Simulation summary

crystal	functional	remark	result
gas-phase ligand exchange between NbI₅ and Al(C₂H₅)₃ to form Nb(C₂H₅)I₄ and Al(C₂H₅)₂I	PW6B95-D3(BJ) on a saddle from the learned potential OrbMol-v2	not checked against measurements; DFT didn't confirm this saddle	transition-state electronic energy relative to the separated reactants (singlet path, step 2 of 2) -81.1 kJ/mol
gas-phase silylation NbH3Cp2 + SiH4 → NbH3(SiH3)Cp + CpH	r²SCAN-D4 on a saddle from the learned potential OrbMol-v2	not checked against measurements; DFT didn't confirm this saddle	transition-state electronic energy relative to the separated reactants (singlet path) 215.9 kJ/mol
gas-phase oxidative addition CuCp + HCl → CuHCpCl	ωB97M-V on a saddle from the learned potential OrbMol-v2	not checked against measurements; DFT didn't confirm this saddle	transition-state electronic energy relative to the separated reactants (singlet path) -13.2 kJ/mol
oxidative addition MoBr₄(g) + CH₃OH(g) → MoH(CH₃O)Br₄(g)	ωB97M-V on a saddle from the learned potential OrbMol-v2	not checked against measurements; DFT didn't confirm this saddle	transition-state electronic energy relative to the separated reactants (triplet path) 238.1 kJ/mol